DFT results

Nb3Ru (P4/mmm, #123), neutral missing Nb atom (v_Nb) (next to 4 Nb and 4 Ru), 32-atom supercell, Ru-rich conditions by PET-MAD-S 1.6 (machine-learned potential) -> formation enthalpy 2.59 eV
BaSr, (001) film, about 10 Å thick, with Cs for the outermost Ba by PBEsol -> ⟨d_NN⟩ 4.297 angstrom, thickness between the outermost atoms 9.488 angstrom, distance from a substituted site to the nearest host atom in the film 4.702 angstrom
CaMgRuH6 (F-43m, #216), Be replacing Mg (Be_Mg), 1 in every 8 substituted by PBEsol+DMFT -> largest screened d-shell local moment in the paramagnetic phase 0.039 Bohr magnetons, largest instantaneous d-shell moment m_inst 1.208 Bohr magnetons
Sr2Rh4NiSb3 (C222, #21), Ag replacing Rh (Ag_Rh) (site 2 of 3), 1 in every 12 substituted by r2SCAN -> ΔE_sub 1.18 eV
Zr2ZnC, (001)-oriented film, thickness ≈ 9 Å, indices referred to the ordered cell, Li substituted for the outermost Zn by PBEsol -> ⟨d_NN⟩ 2.370 angstrom, thickness between the outermost atoms 7.726 angstrom, distance from a substituted site to the nearest host atom in the film 3.006 angstrom
KNaMg2P2 (P4mm), As substituting for P (site 2 of 2), 1 in 8 by r2SCAN -> lattice constant a 4.396 angstrom, c-axis length 7.302 angstrom, mean distance between the dopant and its 4 nearest neighbours 2.685 angstrom, per-atom volume change ΔV/V_0 0.925 %
TiNi3Si8 (R-3m), Pd substituting for Ni (site 2 of 2), 1 in 12 by optB88-vdW -> D(E) averaged from about 0.4 eV below to about 0.4 eV above E_F 0.405 states/eV per atom
Zr3NbPd2, (110) film, about 10 Å thick ({110} on the underlying cubic axes) by r2SCAN -> work function Φ 3.91 eV